Simulation summary

Within r2SCAN+rVV10, the etch step *Ti + *OH + HBr(g) → *Ti-Br + H2O(g) (HBr turning OH into H2O) on hydroxylated anatase TiO$_{2}$(001) bearing 4.7 terminal OH groups per nm² (surface area of 1.28 nm² per cell) is found to have a d(Ti–Br) of the new bond in the product of 2.54 Å.